Computed values

DFT (r2SCAN) run on trigonal NaPt8 [P-3m1, No. 164] finished: enthalpy of formation = -0.09 eV per atom
DFT (r2SCAN) run on (10-10)-oriented hexagonal Ti3MoC4 surface [P63/mmc, No. 194] finished: surface energy σ = 2.54 J/m²
DFT (r2SCAN) run on YHfAg6 [P4mm] (remark: the magnetic order is undecided) finished: total magnetic moment per atom = 0.00 μB per atom
DFT (r2SCAN) run on Ca6RhCu5As6 [P-62m], (0001) surface finished: surface energy σ = 1.15 J/m²
hybrid DFT (HSE06) run on cubic CsSrBr3 [Pm-3m, No. 221] finished: calculated Eg = 5.44 eV
DFT (r2SCAN) run on Cu2Ti4O9 [P-1], no spin finished: average volume per atom = 12.5 Å^3/atom
the study of doping limits (r2SCAN+rVV10, against HSE06's band edges) run on monoclinic IrOsSbTeSeS [Pc, No. 7] finished: lowest Fermi level attainable by p-type doping, referenced to the VBM = 0.66 eV, n-type dopability limit below the conduction-band minimum (CBM) = -0.44 eV
hybrid DFT (HSE06) run on orthorhombic CdIn2GeN4 [Pmn21, No. 31] finished: average volume per atom = 14.2 Å^3/atom
r2SCAN+rVV10 run on tetragonal Mg25SnSe27 [I4mm, No. 107] finished: crystallographic density Dx = 4.31 g/cc, cohesive energy of the solid = 3.69 eV per atom
a search for surface states (r2SCAN) run on monoclinic BaMg3Ga2Ge2O10Cl2 [P21/m, No. 11] finished: calculated band gap narrowing due to unoccupied surface states = 0.00 eV, calculated extent of occupied surface states into the band gap = 0.12 eV, calculated portion of the bandgap spanned by surface states = 0.12 eV
DFT (r2SCAN) run on tetragonal Li3CuO2 [P42/mcm, No. 132] finished: total magnetic moment per atom = 0.00 μB per atom
DFT (r2SCAN) run on Y10Ir3Pd27 [I4/m] finished: total magnetic moment per atom = 0.00 μB per atom
hybrid DFT (HSE06) run on orthorhombic BaDyCuSe3 [Cmcm, No. 63] (remark: 4f levels left out) finished: calculated smallest direct band-gap energy Eg,dir = 2.03 eV, calculated band-gap energy (incl. SOC) = 1.67 eV
RPBE run on (110)-oriented cubic NiCuAl2 surface [Fm-3m, No. 225] finished: DFT (RPBE) adsorption energy for H* = 0.05 eV, energy of adsorption of CO (GGA-RPBE) = -0.86 eV, ΔE_H* − ΔE_CO* from RPBE = 0.91 eV
r2SCAN+U run on Sr2Ca3V3O13 [P-1] finished: enthalpy of formation = -2.99 eV per atom
r2SCANh run on monoclinic V2W4O17 [C2/m, No. 12] finished: average volume per atom = 13.8 Å^3/atom
DFT (r2SCAN) run on (001)-oriented tetragonal Pd2Al surface [I4/mmm, No. 139] finished: surface energy σ = 1.45 J/m²
DFT (r2SCAN) run on (100)-oriented orthorhombic BaTb2S4 surface [Pnma, No. 62] (remark: 4f levels left out) finished: E_vac − E_VBM = 4.77 eV
DFT (r2SCAN) run on Th3ZrO8 [Pm-3m] finished: bulk modulus B0 = 209 GPa
r2SCAN+rVV10 run on tetragonal Li5SbTe [P4/mmm, No. 123] finished: total magnetic moment per atom = 0.00 μB per atom
r2SCAN+U run on (100)-oriented tetragonal Sr3Fe2TiO8 surface [P4/mmm, No. 123] finished: surface energy σ = 1.12 J/m²
r2SCAN+rVV10 run on ZnInAl2AsSe4 [P1] finished: average volume per atom = 24.8 Å^3/atom
DFT (r2SCAN) run on rhombohedral Ho2ScNi2 [R-3, No. 148] finished: average volume per atom = 20.4 Å^3/atom
r2SCAN+rVV10 run on (SF6)(F2) [R-3], (01-12) surface finished: surface energy σ = 0.09 J/m²
the study of adsorption in the RPA (on RPBE's orbitals and structures) run on Ag [Fm-3m], (111) surface finished: RPA energy of CO bound to a single surface atom minus that at its lowest-energy other site = -0.21 eV
r2SCAN+rVV10 run on orthorhombic Cu2NiGe [Pmmn, No. 59] finished: crystallographic density Dx = 9.16 g/cc, energy relative to competing phases = 61 meV atom⁻¹, cohesive energy of the solid = 4.39 eV per atom, DOS at the Fermi level = 0.34 per eV per atom
r2SCAN+rVV10 run on TlYO2 [R-3m] finished: calculated smallest direct band-gap energy Eg,dir = 1.93 eV
DFT (r2SCAN) run on triclinic NaSi19C18H15 [P1, No. 1] finished: crystallographic density Dx = 2.14 g/cc, energy relative to competing phases = 52 meV atom⁻¹, cohesive energy of the solid = 5.15 eV per atom
RPA on RPBE's orbitals, for r2SCAN's lowest face run on tetragonal Zr3Al [I4/mmm, No. 139] finished: surface energy γ (RPA) = 1.81 J/m²
DFT (r2SCAN) run on TiTaFeCoAs2 [Pmm2] finished: total magnetic moment per atom = 0.00 μB per atom
DFT (r2SCAN) run on CoBe12 [I4/mmm], (101) surface, no spin finished: surface energy σ = 2.13 J/m²
the study of a defect (r2SCAN, against HSE06's band edges) run on orthorhombic Sc2Mo3O12, H in an interstitial position finished: defect formation energy (DFE) with EF at the center of the band gap, under defect-favoring growth conditions = 0.11 eV